DFT results

We ran r2SCAN ΔSCF on a Zn atom (neighbours O at 1.99, 2.05, 2.06 and 2.21 Å; H at 1.72 Å; nearest metal Zn at 2.91 Å; 1.72 Å from the defect) at interstitial H (charge -1; as H on metal; nearest metals Zn at 1.7 Å, Zn at 1.8 Å, Ga at 2.5 Å, Zn at 3.1 Å and Ga at 3.3 Å) in amorphous GaZnO_x (Ga/Zn = 1/1) (remark: not checked against measurements; a learned potential made the glass; usually not the lowest form at this charge; without the cell's charged background, about 0.2 eV higher per unit of positive charge) and found that its EB(Zn 2p) − ⟨EB(Zn 2p, defect-free film)⟩ is -0.52 eV.

We ran rev-vdW-DF2 on Mo(CH3)F5 on the (321) surface of molybdenum (remark: some starts fell apart, so it may be short-lived) and found that its shortest Mo(adsorbate)–Mo(surface) bond length is 2.72 Å, its smallest bond length between C of the adsorbate and Mo of the surface is 2.37 Å, its smallest bond length between F of the adsorbate and Mo of the surface is 2.09 Å, its Mo–C bond length in the adsorbate is 2.41 Å and its d_max(Mo-F) within the adsorbate is 2.10 Å.